Calculated properties

DFT (r2SCAN) gives the (11-20) surface plane of rhombohedral gold tin antimonide (Au2SnSb) (space group R3m) (slab thickness = 8.3 Å) a surface energy of 0.43 J m⁻². MACE-MPA-0 (machine-learned potential) gives orthorhombic intermetallic Hf3V3Ag4 (space group Amm2) a bulk elastic modulus of 96 GPa. DFT (r2SCAN) gives the neutral point defect H(i) in hexagonal manganese bismuth telluride (Mn2BiTe) (space group P-6m2) (32-atom supercell) (remark: doubtful: it relaxed to a cell whose proportions differ from the given one's by over 8%) a density of states N(E) averaged over approximately EF ± 0.4 eV of 0.395 states/eV per atom, a spin polarization around the Fermi energy of 22.42 %, a net spin magnetic moment per cell of 69.85 μ_B and a largest atomic spin magnetic moment of 4.436 μ_B. DFT (r2SCAN) predicts that tetragonal intermetallic Hf4CuZn3 (space group P4/mmm) has a cell length a of 3.256 angstrom, a cell length c of 13.14 angstrom, a D_calc of 11.61 g cm⁻³, a mean nearest-neighbour distance of 2.822 angstrom and a smallest interatomic separation of 2.798 angstrom. DFT (r2SCAN) gives the (0001) surface of RhPt3Sb8 (space group R-3) (3.7 Å film) a mean nearest-neighbour distance of 2.778 angstrom, a slab thickness between the outermost nuclei of 1.835 angstrom and a smallest interatomic separation of 2.759 angstrom. HSE03 gives the neutral point defect V(Ta) (next to 2 Mo, 6 Ta and 6 W) in monoclinic intermetallic Ta5W5Mo2 (space group C2/m) (36-atom supercell) a density of states N(E) averaged over approximately EF ± 0.4 eV of 0.560 states/eV per atom. SevenNet-0 (machine-learned potential) predicts that monoclinic intermetallic PdAg4Sn (space group C2/m) has an average volume per atom of 18.3 Å3/atom. SevenNet-l3i5 (machine-learned potential) gives the point defect Ce(Sr) in tetragonal strontium titanate (substitution level 1/8) an energy of substitution of -0.55 eV.